Simulation summary

compound & symmetry & system & functional & remark & result \\
\hline
GaInO$_{4}$Zn & R3m & tantalum atom occupying a zinc lattice site, ordered model, charge +3, no free-carrier scattering, averaged over directions & r2SCAN + T-matrix and Boltzmann transport & this method missed its lab check on dopants that give free carriers; the defect's scattering is probably a little low; the real, disordered material conducts heat much less well & defect concentration n$_{d}$ that lowers κ$_{L}$ by 10% at 300 K 1.4e+19 cm^-3; defect concentration n$_{d}$ that lowers κ$_{L}$ by 50% at 300 K 2.9e+20 cm^-3 \\
biaxially strained H-covered Si(001)-(2×1), ε = −1.5% & - & reaction SiH4(g) + H* → SiH3* + H2(g) (exchange with a surface group; the molecule's Si atom gives one of its own H atoms to the leaving group, and takes the surface's) at a surface Si atom, 2.29 nm² cell & r2SCAN+rVV10 & - & R(Si-Si) in the transition-state geometry, new bond 3.74 Å; transition-state interatomic distance of the Si–H bond made in the reaction 2.84 Å; R(H-H) in the transition-state geometry, new bond 1.15 Å; TS bond length r(Si–H), shortest of 3 bonds broken in the reaction 1.49 Å; TS bond length r(Si–H), longest of 3 bonds broken in the reaction 1.65 Å; lower bound on the magnitude of the imaginary frequency at the transition state 1053 1/cm \\
a-Al$_{2}$O$_{3}$ slab with 7.2 surface OH per nm² & - & full inhibitor layer of 1-hexyne (bound by BuCCH + H* → C6H11*), 1.11 nm² cell, 3.6 molecules per nm² & optB88-vdW//r2SCAN+rVV10 & r2SCAN+rVV10 missed its lab check on layers' densities and losses; one patch of a glass that a learned potential made; sensitive to the site; the slab has a lower form; this layer may not form & mean energy of reaction per molecule -2.01 eV; adsorption reaction energy of the weakest-bound molecule in the layer (negative = exothermic) -1.91 eV \\
isolated slab with 5 metal-atom layers built from bulk P21/c HfO$_{2}$ in the ($\bar{1}$11) orientation & - & with 1 HF taken up on each face per 44 Å² cell & r2SCAN+rVV10 & not checked against measurements; sensitive to the arrangement of H & mean bond length of F bound to 1 cation (at the face with the lower vacuum level) 2.02 Å; mean Bader charge of F bound to 1 cation (at the face with the lower vacuum level) -0.77 e; mean cation–O bond length for 3-coordinate O on the lower-vacuum-level side 2.12 Å; mean Bader partial charge of O with cation coordination number 3 at the lower-vacuum-level termination -1.31 e; mean cation–O bond length for 4-coordinate O on the lower-vacuum-level side 2.17 Å; mean Bader partial charge of O with cation coordination number 4 at the lower-vacuum-level termination -1.34 e \\
polar orthorhombic (Pca21) ZrO2 with Ge on 6.25% of the cation sites & - & (001) film at -1% biaxial strain, one quasi-random Zr30Ge2O64 cell, uniform polarization reversal with oxygen crossing the cation planes, through Pbcm & LDA & not checked against measurements & transition-state energy for polarization switching, relative to the initial polar state 129.5 meV per formula unit; energy of the polarization-reversed state with respect to the starting state, for a fixed dopant arrangement 0.5 meV per formula unit; P$_{sp}$ (half the switching charge along c) 74.7 μC/cm² \\
clean Mo(110) + 3.6 Cl/nm² & - & recoil ejection of Cl from the surface, kick along the outward normal to the Cl atom, which has 3 Cl-Mo bonds to the surface and is outermost, 0.84 nm² cell at 0 K, one trajectory after a recoil of 4.735 eV & r2SCAN molecular dynamics & - & Cl rise (t = 10.29 fs) 0.51 Å; Cl rise (t = 22.45 fs) 1.04 Å; Cl rise (t = 36.83 fs) 1.57 Å; Cl rise (t = 51.08 fs) 2.02 Å; Cl rise (t = 71.48 fs) 2.55 Å; Cl rise (t = 95.55 fs) 3.08 Å \\
gas-phase reaction [AlFCl2]2 → 2 AlFCl2 & - & - & a collision-limit estimate on ωB97M-V//PBE0-D3(BJ) & not checked against measurements & log10(k∞,max/s⁻¹) at 200 °C -1.2; log10(k∞,max/s⁻¹) at 300 °C 2.5; log10(k∞,max/s⁻¹) at 400 °C 5.0 \\
gaseous Ge(CH2tBu)Cl2 & - & name: dichloro(neopentyl)germanium & ωB97M-V//ωB97X-D3(BJ) & not checked against measurements & adiabatic electron affinity (EA_a) 2.89 eV \\